DFT results

When SrMg3Ag2 [#191] is calculated with GGA-PBEsol, the V/N is 23.5 Å³ per atom.